Within hybrid DFT (HSE06), the H-Fe pair (H_i–Fe_i) in diamond cubic Si (space group Fd-3m, cubic) (charge +1, spin 1, about Cs symmetry, nucleus: Si with 1 H at 1.72 Å, 1 Fe at 2.30 Å and 4 Si at 2.35 to 2.55 Å, 2.3 Å from the atom with the most spin) (remark: the isotropic part lacks core polarization) is found to have a ²⁹Si principal hyperfine coupling constant (smallest in magnitude) of 21.8 MHz, a middle principal silicon-29 HFC value by magnitude of 27.3 MHz and a largest-magnitude principal value of the ²⁹Si hyperfine tensor of 32.2 MHz.
Within hybrid DFT (HSE06), Zn on the Si site in 4H-SiC (space group P6_3mc, hexagonal) (4H polytype, charge -1, spin 1/2, on the hexagonal site of Si, about Cs symmetry, nucleus: Si with 4 C at 1.86 to 1.90 Å, 1.86 Å from the atom with the most spin, mean of 2 alike) (remark: the isotropic part lacks core polarization) is found to have a ²⁹Si principal hyperfine coupling constant (smallest in magnitude) of 25.1 MHz, a middle principal silicon-29 HFC value by magnitude of 26.5 MHz and a largest-magnitude principal value of the ²⁹Si hyperfine tensor of 27.9 MHz.
The P-C pair (P_Si–C_N) in β-Si3N4 (space group P6_3/m, hexagonal) (charge +1, spin 1/2, on the N site with 3 Si at a mean 1.73 Å, about Cs symmetry, nucleus: Si with 4 N at 1.72 to 1.78 Å, 4.28 Å from the atom with the most spin, mean of 2 alike) was studied in hybrid DFT (HSE06) (remark: the isotropic part lacks core polarization), where its ²⁹Si principal hyperfine coupling constant (smallest in magnitude) equals -1.35 MHz, its middle principal silicon-29 HFC value by magnitude equals -1.44 MHz and its largest-magnitude principal value of the ²⁹Si hyperfine tensor equals -2.83 MHz.